Bi2TiO5 (Cmc2_1, #36), P substitutional on O (1-fold site), 1 out of 20 by r2SCAN+D3(BJ) → theoretical gap between the highest occupied and lowest unoccupied levels 0.906 eV